DFT results

rhombohedral Ba2NF [R-3m] by AFQMC on cohesion (against r²SCAN) -> cohesive energy correction ΔE_coh from AFQMC -0.11 eV atom⁻¹